r2SCAN+rVV10 predicts that FeSeS (010) (space group P2_1/c) (8.3-Å-thick slab) has a calculated direct band gap of 0.433 eV.
HSE predicts that a Bi atom occupying a Si lattice site (Bi_Si) (site 3 of 6) in Sn3GeSi6 (space group Cm) (site fraction 1/18) has a calculated occupied-unoccupied gap of 0.000 eV and a maximum site-projected spin moment of 0.081 μ_B.
r²SCAN gives Hf2TaIr (110) (space group P4/mmm) (9.2-Å-thick slab) a γ_surf of 2.03 J m⁻².
HSE gives a neutral Ta vacancy (next to 6 Se) in TaWSSe3 (space group P3m1) (36-atom cell) a near-Fermi-level density of states (DOS, window half-width ≈ 0.4 eV) of 0.260 states/eV per atom.
r²SCAN gives Cd4S3Se (space group C2/m) a formation energy of -0.72 eV/atom.
HSE gives Ni substituting for Ru in RuPd7 (space group Fm-3m) (1 in 4) (remark: doubtful) an energy of substitution of -0.64 eV.
GGA-PBEsol predicts that the (100) surface of SrAu2SiSe4 (space group I222) (13.1 Å film) has a γ_surf of 0.45 J m⁻².
HSE predicts that a (10-10)-cut slab of TiV2 (~13 Å thick, outermost V replaced by Zn) has a near-Fermi-level density of states (DOS, window half-width ≈ 0.2 eV) of 0.896 states/eV per atom.
HSE predicts that the (11-20) surface of InGa2B2Sb5 (space group R3m) (8.2 Å film) has a calculated direct band gap of 0.890 eV.
r²SCAN gives a neutral Zn antisite on the vanadium site (Zn_V) in VRu2Zn (space group Fm-3m) (32-atom supercell, elemental reference states) an E_f of 1.48 eV.
GGA-PBEsol gives Te substituting for Cl in Cs2NaVCl6 (space group Fm-3m) (16.7% Te) a near-Fermi-level density of states (DOS, window half-width ≈ 0.4 eV) of 0.299 states/eV per atom, a spin polarization around the Fermi energy of 98.78 %, a total magnetization of the cell of 1 μ_B and a maximum site-projected spin moment of 1.333 μ_B.
mBEEF predicts that Pb substituting for Sn in Ag7Sn (space group Fm-3m) (1 in 4) (remark: doubtful: it includes the strain energy of another functional's geometry) has an energy of substitution of 0.50 eV.